Simulation summary

CuGa2AsSe2 (space group I-4m2)
functional: r2SCAN meta-GGA
enthalpy of formation: -0.52 eV/atom

Cr2NbO8 (space group No. 12)
functional: r²SCAN+rVV10
enthalpy of formation: -2.11 eV/atom

Y2InGe2 (space group No. 127)
functional: r2SCAN meta-GGA
enthalpy of formation: -0.81 eV/atom

W23OsRh48 (space group Pm)
functional: r2SCAN meta-GGA
enthalpy of formation: -0.25 eV/atom

Zr5Ga2C3 (space group R-3m)
functional: r2SCAN meta-GGA
enthalpy of formation: -0.88 eV/atom

Heusler Pd2TiIn
functional: r2SCAN meta-GGA
enthalpy of formation: -0.62 eV/atom

PrInO3 perovskite
functional: r2SCAN meta-GGA
enthalpy of formation: -2.75 eV/atom

WZn15Sn16As24N8 (space group No. 1)
functional: r2SCAN meta-GGA
enthalpy of formation: -0.09 eV/atom

TbTiSi (space group No. 129)
functional: DFT (PBEsol)
enthalpy of formation: -0.68 eV/atom

LiCo2Ga (space group I4/mmm)
functional: r2SCAN meta-GGA
enthalpy of formation: -0.04 eV/atom

Hf24VGe15 (space group No. 44)
functional: DFT (PBEsol)
enthalpy of formation: -0.70 eV/atom

CaB2C2 (space group No. 140)
functional: r²SCAN+rVV10
enthalpy of formation: -0.44 eV/atom

Sr2ZnAl (space group No. 38)
functional: r2SCAN meta-GGA
enthalpy of formation: -0.20 eV/atom

luzonite-type InGa3P4 (space group P-43m)
functional: r²SCAN+rVV10
enthalpy of formation: -0.45 eV/atom

Hf2Bi (space group No. 139)
functional: r²SCAN+rVV10
enthalpy of formation: -0.16 eV/atom

Fe2CoPt5 (space group No. 55)
functional: r2SCAN meta-GGA
enthalpy of formation: -0.29 eV/atom

SrPb7Zr4Ti4O24 (space group No. 42)
functional: r²SCANh
enthalpy of formation: -2.73 eV/atom

Nb3B4 (space group No. 71)
functional: r2SCAN meta-GGA
enthalpy of formation: -0.84 eV/atom

Ag2CdSiS4 (space group Pmn21)
functional: r²SCAN+rVV10
enthalpy of formation: -0.56 eV/atom

TaRuP (space group No. 62)
functional: r2SCAN meta-GGA
enthalpy of formation: -0.84 eV/atom

ZnC6O8N2·2H2O (space group No. 15)
functional: r²SCAN+rVV10
enthalpy of formation: -0.66 eV/atom

Zr7Pt3 (space group No. 186)
functional: r2SCAN meta-GGA
enthalpy of formation: -0.74 eV/atom

La2Ni2Te (space group No. 194)
functional: r²SCAN+rVV10
enthalpy of formation: -0.87 eV/atom

PbCN2 (space group No. 62)
functional: r²SCAN+rVV10
enthalpy of formation: 0.03 eV/atom

OsRh36Sn23 (space group No. 146)
functional: r2SCAN meta-GGA
enthalpy of formation: -0.30 eV/atom

TiTa2N (space group No. 129)
functional: r2SCAN meta-GGA
enthalpy of formation: -0.88 eV/atom

Ti2ReB2 (space group No. 127)
functional: r2SCAN meta-GGA
enthalpy of formation: -0.91 eV/atom

VMoAs2 (space group No. 26)
functional: r2SCAN meta-GGA
enthalpy of formation: -0.45 eV/atom

AgInTeSe (space group Cc)
functional: r²SCAN+rVV10
enthalpy of formation: -0.41 eV/atom

CaNdTe2 (space group No. 129)
functional: r²SCAN+rVV10
enthalpy of formation: -1.81 eV/atom

gahnite (ZnAl2O4)
functional: r²SCAN+rVV10
enthalpy of formation: -2.95 eV/atom
experimental value: formation enthalpy = -2067 kJ/mol (cubic)

Zr8Si7O28(AsO4) (space group I-4)
functional: PBE0
enthalpy of formation: -3.08 eV/atom